r2SCAN+rVV10 gives PtRhTe3 in P63mc a mass density of 9.90 g/cm^3, an energy relative to competing phases of 81 meV per atom, a cohesive energy of 4.25 eV/atom and a N(EF) of 0.42 per eV per atom.
rev-vdW-DF2 gives Ta6NbPdS in P4/nmm a mass density of 14.15 g/cm^3, an energy relative to competing phases of 30 meV per atom and a N(EF) of 0.75 per eV per atom.
r2SCAN+rVV10 predicts that MgZn3Te4 in P-43m has a mass density of 5.16 g/cm^3, an energy relative to competing phases of 17 meV per atom and a cohesive energy of 2.75 eV/atom.
r²SCAN predicts that Fe4Pt4Ge in I4/mmm has a mass density of 14.29 g/cm^3, a cohesive energy of 5.26 eV/atom and a N(EF) of 0.515 per eV per atom.
r²SCAN predicts that ScTa3N6 in C2/m has a mass density of 8.26 g/cm^3, an energy relative to competing phases of 104 meV per atom and a cohesive energy of 7.01 eV/atom.
r²SCAN predicts that Y3TaN4 in C2/m has a mass density of 7.91 g/cm^3, an energy relative to competing phases of 57 meV per atom, a cohesive energy of 6.69 eV/atom and a N(EF) of 0.23 per eV per atom.
r²SCAN predicts that Pb3Hf2O10 in P21/c has a mass density of 10.01 g/cm^3, an energy relative to competing phases of 42 meV per atom and a cohesive energy of 5.36 eV/atom.
r2SCAN+rVV10 gives KCa2YTe4 in Cmmm a mass density of 4.46 g/cm^3, an energy relative to competing phases of 17 meV per atom and a cohesive energy of 4.23 eV/atom.